Within ωB97M-V/SMD//B3LYP-D4, the aqueous Si-Si bond oxidation reaction SiF3-SiH2F + H2O2 (cluster model of silicon) (3 further explicit waters, etchant at 1 mol/L, multistep oxidation) (remark: this method missed its lab check) is found to have a ΔG‡(25 °C, largest rise from reactants or any earlier minimum) of 39.2 kJ/mol, a log10 of the reaction rate per bond in 1/s from the Eyring equation at 25 °C with 1 M etchant of 5.9 and a decimal logarithm of the second-order Eyring rate coefficient per bond in dm³ mol⁻¹ s⁻¹ at 25 °C and infinite dilution of 5.9.

Within rev-vdW-DF2, gaseous MnSn(C12H26N2)(C5H5)(CO)2 (C12H26N2 has SMILES CC([N-]C(C)(C)C)C(C)[N-]C(C)(C)C) (from the crystal with space group P21/c, 4 formula units per primitive cell, an ordered model of a disordered crystal) is found to have an electric dipole moment of 4.19 D, a mean Mn-C bond length of 2.030 Å, a mean Sn-N bond length of 2.050 Å and a mean Mn-Sn bond length of 2.470 Å.

Within r²SCAN, Si diffusion along the Σ17 (530)[001] symmetric tilt grain boundary in bcc W (remark: this method missed its lab check) is found to have a substitutional Si energy relative to the most stable Si site there of 0.07 eV, an excess energy of the Si_W–V_W defect complex over the most favorable Si state there of 1.15 eV and a ΔE_int for Si (interstitial or interstitialcy, relative to the most stable Si state there) of 0.00 eV.

A complex of a Mg atom occupying an Al lattice site and an O atom occupying a N lattice site (MgAl–ON) in aluminum nitride (charge +1, spin 1/2, about Cs symmetry, nucleus: N with 4 Al at 1.88 to 1.90 Å, 2.92 Å from the atom with the most spin) was studied in HSE06, where its l = 1 component of the spin population in the atom's PAW sphere equals 0.044 electrons.

Within r2SCAN+rVV10 on rescaled r2SCAN geometries, Cl trapped at a vacancy of V in VN (P-6m2) (remark: not checked against measurements; the lowest interstitial has a host atom off its site, which may take a high barrier to reach; in the undisturbed crystal it would dissolve less, bind to vacancies much more strongly and perhaps move faster; the small cell strains the interstitial, raising its energy) is found to have a log₁₀ cv for 50% Cl trapping at 100 °C (cv in vacancies per host atom) of -52.3, a log₁₀ cv for 50% Cl trapping at 400 °C (cv in vacancies per host atom) of -29.3 and a log₁₀ cv for 50% Cl trapping at 800 °C (cv in vacancies per host atom) of -18.7.

Within HSE06-D3//r2SCAN+rVV10, NF3 adsorbed on fluorinated bixbyite In2O3(111), with 3.4 bridging F per nm² (coverage 0.56 per nm², intact) (remark: not checked against measurements; at best metastable, as a reacted form is lower in r2SCAN+rVV10) is found to have an E_slab+ads − E_slab − E_ads,free of -0.30 eV.

Ir(CH2CHCH2)_ads on iridium (100) was studied in rev-vdW-DF2, where its adsorbate net charge from Bader charge analysis equals -0.07 e, its adsorbate-induced work function change, one adsorbate per 1.19 nm² equals -0.76 eV and its largest harmonic frequency of the adsorbed species equals 3007 cm-1.

A Ga atom (bonded to 4 O at 1.79 to 1.90 Å) in amorphous phase of In-Ga-Zn-O with 3:2:1 cation stoichiometry (defect-free, quenched sample 7) was studied in r²SCAN (remark: such values missed their lab check; a learned potential made the glass), where its ⁷¹Ga C_Q equals -25.9 MHz and its asymmetry parameter of the nuclear quadrupole interaction equals 0.70.

Within r²SCAN, F_i diffusion in divanadium nitride (P-31m, No. 162) (at the highest saddle for diffusion in three dimensions, F next to 5 V and 3 N) is found to have a QTAIM atomic charge q(F) of -0.79 e and a Bader atomic volume of fluorine of 7.5 Å^3.

Within HSE06, a complex of an O atom occupying a C lattice site and a Ti atom occupying a Si lattice site (OC–TiSi) in 4H-silicon carbide (4H polytype, charge -1, spin 1/2, on the hexagonal site of C and the quasi-cubic site of Si, about Cs symmetry) is found to have an integrated spin density summed over all C sites of 0.08 electrons, an integrated spin density summed over all O sites of 0.00 electrons, an integrated spin density summed over all Si sites of 0.07 electrons and an integrated spin density summed over all Ti sites of 0.84 electrons.

Within HSE06, a complex of a C atom occupying a B lattice site and a C atom occupying a B lattice site (CB–CB) in boron nitride (F-43m, No. 216) (charge -1, spin 1/2, about C1 symmetry, nucleus: C with 2 N at 1.43 to 1.44 Å and 1 C at 1.45 Å, part of the defect and with the most spin) (remark: this charge is never the stable one) is found to have a smallest-magnitude principal value of the ¹³C hyperfine tensor of 584 MHz, an intermediate-magnitude principal value of the ¹³C hyperfine tensor of 589 MHz, a principal ¹³C hyperfine coupling constant of largest magnitude of 747 MHz and a part of the ¹³C hyperfine constant a_iso due to core-electron spin polarization of -54.7 MHz.

Within r²SCAN, an ordered alloy with Nb substituting for 1 of 16 Mo atoms in molybdenum (Im-3m, No. 229) (neutral Mo15Nb cell of symmetry Pm-3m) is found to have an average lattice constant a (per host unit cell) of 3.160 Å.

Within RPBE//r2SCAN+rVV10, the reaction SnH3* + F* + SiH4(g) → SnH4* + SiH3F(g) at a top Sn atom (originally bonded to 5 O and 1 F) on fluorinated rutile SnO2 (110) facet with 9.3 × 10¹⁴ F atoms/cm² (1.29 nm² cell) (remark: not checked against measurements; a state may be metastable; sensitive to the slab's thickness; the last uptake includes an O atom's return to its site) is found to have a reaction energy of the ligand's uptake of -0.48 eV.

An O atom (of a hydroxyl; neighbours Ga at 1.91 Å (which has 3 O), Zn at 1.98 Å (4 O); H at 0.966 Å; 0.97 Å from the defect) at interstitial H (charge -1; as a hydroxyl; nearest metals Zn at 2.3 Å, Ga at 2.5 Å, Ga at 3.1 Å, Zn at 3.4 Å and Ga at 3.4 Å) in amorphous Ga-Zn oxide (Ga:Zn = 2:1) was studied in LAK on r2SCAN geometries (remark: such values missed their lab check; a learned potential made the glass; metals trap two of the electrons; the sign means little, as η is near 1), where its oxygen-17 quadrupolar coupling C_Q equals -6.91 MHz and its asymmetry parameter of the nuclear quadrupole interaction equals 0.86.

A surface Cu atom (bonded to 8 Cu, and to Cl of the adsorbate; level with the adsorbate-free surface's top heavy atom; one of 4 alike) beside the adsorbed product of the step SiH2Cl2 → SiH2Cl* + Cl* on bare (100)-oriented copper surface (coverage 0.99 per nm²) was studied in RPBE ΔSCF on r2SCAN+rVV10 geometries (remark: its lab check passed, but had no case like this; the product may have lower forms), where its EB(Cu 2p3/2) (EF = 0, calibrated to one experimental line) equals 932.52 eV and its Cu 2p3/2 CLS relative to the substrate component equals -0.29 eV.

Within r²SCAN, cleavage fracture along a (111) sheet of He_i defects in rhodium (Fm-3m, No. 225) (4.0 He per nm² or 1 per 4 primitive cells of the plane, neutral cell, cut between atomic planes 2.19 Å apart) (remark: r2SCAN probably overstates the clean faces' magnetism) is found to have a largest site magnetic moment with the two halves pulled rigidly apart by 1.4 Å of 0.47 μ_B, a largest site magnetic moment with the two halves pulled rigidly apart by 2.2 Å of 0.55 μ_B and a largest site magnetic moment with the two halves moved rigidly far apart of 0.56 μ_B.

the reaction SiH2I2* → SiH2I* + I* on Ni/Si-terminated NiSi(111) precovered with 8.6 CO per nm² (1.16 nm² cell) was studied in rev-vdW-DF2 (remark: this method missed its lab check on clean surfaces' barriers; the surface itself rearranges; the layer rearranges into a higher form than its reference, and a lower one may exist), where its ETS − E(separately adsorbed products) equals 2.41 eV.

O_i near the SiO2/Si3N4 interface (1.5 Å into the amorphous Si3N4 from interface 2, bonded to 3 Si at charge +2, bonded to 2 Si at charge -2) was studied in HSE06 (remark: one site in one model; the defect moves or rebonds away from this site), where its net spin magnetic moment in charge state +2 equals 0.00 μ_B, its shortest bond length of the O atom, to Si, charge state +2 equals 1.723 Å and its IAO atomic charge of O for the defect in charge state +2 equals -0.81 e.

An O atom (bonded to 2 In and 1 Ga; 3.52 Å from the defect) at an O vacancy with one H 4.3 Å away (charge +1; as H on metal; the missing O was bonded to 1 In and 2 Ga; the metals nearest to the vacant site are Ga at 1.9 Å, In at 2.0 Å, Ga at 2.3 Å, In at 2.9 Å and Ga at 3.5 Å) in amorphous In-Ga oxide (In:Ga = 1:2) was studied in r²SCAN (remark: not checked against measurements; a learned potential made the glass; without the cell's charged background, about 0.2 eV higher per unit of positive charge; with the core hole its sign may differ), where its ΔEB(O 1s, initial state) with respect to the pristine-film O average equals -0.01 eV and its initial-state contribution to the O 1s binding energy shift, referenced to the same atom with no defect present equals -0.29 eV.

Zn/W co-doped zinc-blende AlN (12.5% Zn and 4.17% W, as fractions of cation sites) (stress-free, one quasi-random Al40Zn6W2N48 cell) was studied in HSE06 on r2SCAN+rVV10 geometries (remark: not checked against measurements), where its highest occupied level relative to that of the wurtzite phase, aligned at the anions equals 0.05 eV and its ΔCBM vs. wurtzite, anion alignment equals -0.08 eV.

An O atom (bonded to 4 In; 3.00 Å from the defect) at interstitial H (charge +1; as a hydroxyl; nearest metals In at 2.6 Å, Zn at 2.6 Å, In at 2.6 Å, In at 2.7 Å and In at 3.2 Å) in amorphous In-Zn-O with In:Zn = 1:1 was studied in r²SCAN (remark: not checked against measurements; a learned potential made the glass; without the cell's charged background, about 0.2 eV higher per unit of positive charge; with the core hole its sign may differ), where its ΔEB(O 1s, initial state) with respect to the pristine-film O average equals 0.30 eV and its initial-state contribution to the O 1s binding energy shift, referenced to the same atom with no defect present equals 0.04 eV.

Within HSE06, an O vacancy near the interface of Hf0.5Zr0.5O2/SiO2 on Si(001) (0.1 Å into the amorphous Hf0.5Zr0.5O2 from interface 2, the first interface of SiO2 with Hf0.5Zr0.5O2, at a site bonded to 1 Si + 2 Zr) (remark: one site in one model; this method missed its lab check) is found to have a Fermi contact coupling of 91Zr at the atom carrying the most spin, charge state -1 of -56.5 MHz.

An In atom (bonded to 6 O; 3.23 Å from the defect) at interstitial H (charge -1; as a hydroxyl; nearest metals Ga at 2.6 Å, In at 2.7 Å, In at 2.7 Å, In at 2.8 Å and Ga at 3.0 Å) in amorphous In-Ga-O with In:Ga = 2:1 was studied in HSE06 on r2SCAN geometries (remark: such values missed their lab check, which had only other elements; a learned potential made the glass; it may ionize in a larger cell; metals trap two of the electrons, and in HSE06 such forms are almost never as stable as charge +1), where its ¹¹⁵In NQCC (C_Q) equals 211 MHz.

Within r2SCAN+rVV10, a surface Zr atom (bonded to 6 O, and to Cl of the adsorbate; 1.7 Å below the adsorbate-free surface's top heavy atom; one of 2 alike) beside intact adsorbed SiCl4 on hydroxylated monoclinic ZrO2(-111), with 4.5 bridging OH per nm² (coverage 0.75 per nm²) (remark: partly dissociated, with a bond stretched by over 18%; a bond of the surface opens) is found to have a smallest bond length d(Zr–O) of 2.00 Å, a maximum bond distance r_max(Zr–O) of 2.28 Å and a surface–adsorbate Zr–Cl bond length of 2.67 Å.